First-principles data

crystal, symmetry, case, theory, remark, result
Bi3LaTe6, "P21/m, #11", "tellurium vacancy (V_Te), site 2e at 0.12 0.25 0.48", DD-RSH-CAM, further charges may be stable, charge-state transition level (2+/0) referenced to the VBM 0.48 eV; charge-state transition level (2+/0) under the CBM 0.59 eV
CuSCN, P63mc, Mg on Cu's site, HSE, -, charge-state transition level (+/-) referenced to the VBM 1.43 eV; charge-state transition level (+/-) under the CBM 1.77 eV
Ta4Co5As5, I-4, "C on As's site, site 8g at 0.09 0.21 0.75", HSE, -, charge-state transition level (+/0) referenced to the VBM 0.67 eV; charge-state transition level (+/0) under the CBM 1.22 eV; charge-state transition level (0/-) referenced to the VBM 1.41 eV; charge-state transition level (0/-) under the CBM 0.48 eV
ScYO3, "Pnma, #62", hydrogen in an interstitial position (H_i), DD-RSH-CAM, further charges may be stable, charge-state transition level (+/-) referenced to the VBM 4.91 eV; charge-state transition level (+/-) under the CBM 2.82 eV
TiSc2CaO6, "R3, #146", "titanium on the scandium site (Ti_Sc), site 3a at 0 0 0.22", r²SCAN with HSE06 band edges, further charges may be stable, charge-state transition level (+/0) referenced to the VBM 4.21 eV; charge-state transition level (+/0) under the CBM 1.00 eV
YBiO3, R3c, O vacancy, r²SCAN with HSE06 band edges, further charges may be stable, charge-state transition level (2+/0) referenced to the VBM 2.51 eV; charge-state transition level (2+/0) under the CBM 1.79 eV
α-GaN, -, fluorine–manganese complex (F_N–Mn_Ga), HSE, -, charge-state transition level (2+/+) referenced to the VBM 0.70 eV; charge-state transition level (2+/+) under the CBM 2.50 eV; charge-state transition level (+/-) referenced to the VBM 3.06 eV; charge-state transition level (+/-) under the CBM 0.13 eV
monoclinic HfO2, -, indium–copper complex (In_Hf–Cu_i), HSE, the host may rearrange around In_Hf–Cu_i(-2), charge-state transition level (0/2-) referenced to the VBM 5.01 eV; charge-state transition level (0/2-) under the CBM 0.68 eV
β-Cs2I4O11, -, "barium substituting for cesium (Ba_Cs), site 4e at 0.12 0.25 0.06", HSE, -, charge-state transition level (+/-) referenced to the VBM 2.71 eV; charge-state transition level (+/-) under the CBM 1.62 eV
AlN, "Fm-3m, #225", silicon substituting for nitrogen (Si_N), r²SCAN with HSE06 band edges, further charges may be stable, charge-state transition level (0/-) referenced to the VBM 2.46 eV; charge-state transition level (0/-) under the CBM 3.59 eV
In3Sc2YSe6, "C2/m, #12", "selenium vacancy (V_Se), site 4i at 0.28 0 0.8", r²SCAN+rVV10 with HSE06 band edges, further charges may be stable, charge-state transition level (+/0) referenced to the VBM 0.06 eV; charge-state transition level (+/0) under the CBM 0.67 eV
brownmillerite-type In2Sr2O5, -, "strontium on the indium site (Sr_In), site 4b at 0.25 0.56 0.03", r²SCAN with HSE06 band edges, further charges may be stable, charge-state transition level (0/-) referenced to the VBM 0.65 eV; charge-state transition level (0/-) under the CBM 1.66 eV
Mg2SeS, "R-3m, #166", nitrogen substituting for sulfur (N_S), r²SCAN with HSE06 band edges, further charges may be stable, charge-state transition level (0/-) referenced to the VBM 0.18 eV; charge-state transition level (0/-) under the CBM 2.71 eV
MoHoB4, "Pbam, #55", "carbon substituting for boron (C_B), site 4h at 0.11 0.55 0.5", r²SCAN with HSE06 band edges, further charges may be stable; 4f levels left out, charge-state transition level (+/0) referenced to the VBM 0.50 eV; charge-state transition level (+/0) under the CBM 0.01 eV
WY2O6, "P212121, #19", hydrogen in an interstitial position (H_i), DD-RSH-CAM, -, charge-state transition level (+/0) referenced to the VBM 4.52 eV; charge-state transition level (+/0) under the CBM 1.72 eV; charge-state transition level (0/-) referenced to the VBM 5.94 eV; charge-state transition level (0/-) under the CBM 0.30 eV
Ga2SbP, "I-42d, #122", carbon substituting for antimony (C_Sb), HSE, -, charge-state transition level (0/-) referenced to the VBM 0.03 eV; charge-state transition level (0/-) under the CBM 1.57 eV